First-principles data

rev-vdW-DF2 predicts that Al(CH3O)Cl2 adsorbed on the Al-terminated Al3Ta(110) surface has a smallest bond length between Al of the adsorbate and Ta of the surface of 2.74 Å, a minimum Al-Al bond length between adsorbate and surface of 2.83 Å, a smallest bond length between O of the adsorbate and Al of the surface of 1.88 Å, a smallest bond length between Cl of the adsorbate and Al of the surface of 2.43 Å, a C–H bond length in the adsorbate of 1.10 Å and an Al–O bond length in the adsorbate of 1.85 Å.